When wurtzite-structure AlN containing 8.33 at.% magnesium and 4.17 at.% tantalum relative to total cations (zero external stress, random alloy modelled by one Al42Mg4Ta2N48 SQS) is calculated with PBEsol (remark: the same calculation in r2SCAN+rVV10 missed its lab check), the electromechanical coupling coefficient k_t² is 10.2 %.
We ran PBEsol on wurtzite-structure AlN with 41.7% of its cation sites occupied by Sc ((0001)-oriented film at +2% biaxial strain, single Al28Sc20N48 special quasirandom structure) (remark: the same calculation in r2SCAN+rVV10 missed its lab check; functionals disagree widely) and found that its electromechanical coupling coefficient k_t² is 53.1 %.